Formula; System; Functional; Remark; Average ICOHP of the intact Si–Si back bonds before surface modification, for a lifted surface Si that binds 3 added Cl [eV]; Average ICOHP of the intact back bonds to Si after modification, for a lifted surface Si atom bonded to 3 added Cl [eV]
Si(100)-(2×1), with one H on each dimer atom, after adsorbing 3.4 HCl per nm²; 1.18 nm² cell; r2SCAN+rVV10; "a rebuilt layer, which a real surface needn't reach; from a provisional projection"; -5.06; -5.55